Simulation summary

Zn5Mn4O9 (Cmc2_1, #36) was studied in r2SCAN, where its net magnetic moment equals 0.00 μB per atom.
Within r2SCAN, α-copper gallium oxide is found to have a net magnetic moment of 0.00 μB per atom.
Within r2SCAN+rVV10, CuSn2As3 (Cc, #9) is found to have a net magnetic moment of 0.00 μB per atom.
Within r2SCAN, TiVO3 (R-3, #148) is found to have a net magnetic moment of 0.00 μB per atom.
Within PBEsol, LuIr3Ga2 (P6/mmm, #191) is found to have a net magnetic moment of 0.00 μB per atom.
Within r2SCAN, CdIn3GeN5 (P2_1, #4) is found to have a net magnetic moment of 0.00 μB per atom.
Within r2SCAN+rVV10, InAl3N4 (I-42m) is found to have a net magnetic moment of 0.00 μB per atom.
Within LDA, ZrNi3Be2 (Cmmm, #65) is found to have a net magnetic moment of 0.00 μB per atom.